Simulation summary

At the transition-state theory on HSE06-D3(BJ)//r2SCAN+rVV10 level, the reaction O-H* + Ru(EtCp)2 → O-Ru(EtCp)* + EtCpH (Ru(EtCp)2 = bis(ethylcyclopentadienyl)ruthenium) at a full inhibitor layer of 2,2,6,6-tetramethyl-3,5-heptanedione (enol) (bound by Hthd + OH* → C11H19O2* + H2O; 1.4 per nm²) on a-SiO₂ slab with 4.1 surface OH per nm² (1.45 nm² slab cell, gas phase at 10 Pa) (remark: not checked against measurements; one patch of a glass that a learned potential made; the reference layer relaxed to a lower form; the slab has a lower form; with estimated vibrations) shows a log10 of the net rate per site in s⁻¹, ignoring competing reactions (150 °C) of -37.1, a log10 of the net rate per site in s⁻¹, ignoring competing reactions (250 °C) of -29.8 and a log10 of the net rate per site in s⁻¹, ignoring competing reactions (350 °C) of -25.2.